Simulation summary

At the OFR2 level, Nb (space group Fd3̄m, No. 227) shows a density of electronic states g(E) within roughly 0.2 eV on either side of the Fermi level of 1.009 states/eV per atom.
Experimentally, SnSe2 (phase not stated) has a band gap of 1.0 eV (single crystal, indirect, forbidden transitions, optical absorption). At the TASK level, SnSe₂ (space group I4̄2d, No. 122) shows a calculated band gap E_g of 2.40 eV.
At the r²SCAN level, TiMnCoSn (space group F-43m) (-1.5% biaxial strain in the (001) plane) shows a strain-induced change in total energy of 7.462 meV per atom and an average of the two in-plane principal stresses (tension taken as positive) of -5.914 GPa.
According to HSE06, Au₄AgIn (space group C2/m, No. 12) has a formation energy of -0.12 eV/atom.
At the HSE06 level, Cd₄SSe₂Te (space group R3m, No. 160) shows a calculated lowest direct bandgap of 0.825 eV and a hole effective mass (harmonic mean over directions) of 0.309 m_e.
When unstrained BAs (zincblende, F-43m) is measured, the thermal conductivity is 1300 W/(m K) (single crystal, 298 K), the thermal conductivity is 1160 W/(m K) (single crystal, 298 K, natural boron, highest of many spots, time-domain thermoreflectance) and the thermal conductivity is 11.4 W/(cm K). According to r²SCAN, zinc-blende BAs (uniaxial strain ∥ [001]: -1%) has a lowest ω_opt(Γ) (< 0 if imaginary) of 703.3 cm⁻¹, a κ_l,avg (300 K) of 1403 W m⁻¹ K⁻¹, a lattice contribution to the thermal conductivity normal to the c axis at room temperature of 1415 W m⁻¹ K⁻¹, a κ_L along the c axis at room temperature of 1380 W m⁻¹ K⁻¹ and a mean κ_lat of the monoisotopic crystal at room temperature of 1646 W m⁻¹ K⁻¹.
At the GGA-PBEsol level, SrIn4Bi2 (space group C2/m) shows a volume of 28.3 Å3/atom.
According to GGA-PBEsol, ZnIn₂GeN₄ (space group I4̄2m, No. 121) has a volume of 13.3 Å3/atom.